| Compound | Symmetry | System | Functional | Remark | Result |
|---|---|---|---|---|---|
| ordered AlAs0.25Sb0.75 | R3m, No. 160 | (11-20) facet, d_slab = 6.4 Å | r²SCAN | - | surface formation energy 0.7 J/m2 |
| Ce2TeI2 | R-3m, No. 166 | two-dimensional structure, layer number N = 1 | LDA (VWN) | - | DOS near EF (about ±0.2 eV) 3.400 states/eV per atom; near-EF spin polarization 83.59 %; largest atomic spin magnetic moment 1.018 Bohr magnetons |
| La3GdPt4Bi4 | P-43m | - | PBE | - | largest atomic spin magnetic moment 6.958 Bohr magnetons |
| ordered GeTe0.75Se0.25 | - | Te-site Sb (Sb_{Te}) (site 2 of 2) in a sheet, Sb doping level: 16.7% | LAK | doubtful | work function φ 4.1 eV |
| GeSb2Te4 | R3m | sheet, 1 layer | LDA | - | theoretical Eg 0.4 eV |
| ScZn2 | I41/amd, No. 141 | (001) facet, d_slab = 5.9 Å | LDA | doubtful: it includes the strain energy of another functional's geometry | surface formation energy 1.1 J/m2 |
| B3As2Sb | Imm2 | - | PBE | - | theoretical Eg 0.9 eV |
| Mg2Sn | P-62m | (10-10) surface, 4.9 Å film | AM05 | - | work function φ 3.3 eV |
| TiGeO4 | Cmmm, No. 65 | (010) facet, d_slab = 6.4 Å | PBEsol | - | theoretical lowest direct band-gap energy E_dir 1.823 eV |
| LaNiZn | P-62m, No. 189 | - | PBE | - | formation energy per atom -0.4 eV per atom |
| Ni2CuSn | Amm2 | Pb substituting for Sn (site 1 of 2), 1 in 8 | PET-MAD-S 1.6 (machine-learned potential) | - | ΔE_sub 1.1 eV |
| Mo2CuAl5 | P4/mmm | - | LDA | - | DOS near EF (about ±0.4 eV) 0.190 states/eV per atom |